Computed values

According to LDA, SnBaO2 (space group P4mm) has a bulk modulus of 70 GPa.
According to PET-OMat-S (machine-learned potential), MoVC (space group P3m1) has a bulk modulus of 235 GPa.
According to MACE-MPA-0 (machine-learned potential), Ru2NbSr3O9 (space group Cmmm) has a bulk modulus of 154 GPa.
According to PET-OMat-S (machine-learned potential), Zr2CN (space group P4/mmm) has a bulk modulus of 231 GPa.